Simulation summary

Formula & System & Functional & Remark & ε(0/-2) − E_VBM, a-InGaZnO₄ [eV] & ε(-1/-2) − E_VBM, a-InGaZnO₄ [eV] \\
\hline
oxygen vacancy near the a-SiO₂/a-InGaZnO₄ interface & z = 0.7 Å into amorphous InGaZnO₄, with z = 0 at interface 2 & HISS & one site in one model; one charge is only metastable; includes a wider rearrangement of the stack; the same calculation in HSE06 missed its lab check & 4.83 & 4.59 \\